Computed values

Within r²SCAN shifted to the HSE06 gap with spin–orbit coupling, MgBiNaCl6 (space group P-31c) is found to have a no(589 nm) of 2.01 and a refractive index at 589 nm for light polarized along c of 1.94. Within r²SCAN+rVV10 shifted to the HSE06 gap, SnFrS3 (space group P-1) is found to have a 589 nm refractive index along an indicatrix axis inclined at 5° to b of 2.15, a 589 nm refractive index along an indicatrix axis inclined at 25° to a of 2.37 and a refractive index at 589 nm at 50° to the c axis of 2.45. SnCrF4 (space group C2/c) was studied in r²SCAN+U shifted to the HSE06 gap, where its 589 nm refractive index along an indicatrix axis inclined at 17° to a equals 1.79, its n (E ∥ b, λ = 589 nm) equals 1.79 and its refractive index at 589 nm at 55° to the c axis equals 1.81. Within r²SCAN+rVV10 shifted to the HSE06 gap, ScCuCaTe3 (space group Cmcm) is found to have a refractive index n along [100] at λ = 589 nm of 3.81, a n (E ∥ b, λ = 589 nm) of 3.80 and a refractive index at 589 nm for light polarized along c of 4.42.